First-principles data

| formula | symmetry | theory | remark | energy relative to the C2/c structure [meV/atom] |
|---|---|---|---|---|
| SrO2 | Immm | TPSS | doubtful: it includes the strain energy of another functional's geometry | 11.63 |